formula; space group; case; functional; total energy per atom referenced to zero strain [meV per atom]; mean in-plane stress (negative in compression) [GPa]
Ir2 Si2 Th1; P4/nmm; (001) in-plane biaxial strain of +3%; SevenNet-0 (machine-learned potential); 14.56; 4.127
ordered CdSe0.5S0.5; Pmn21; +1.5% biaxial strain in (001), no Poisson relaxation; r²SCAN; 4.267; 1.654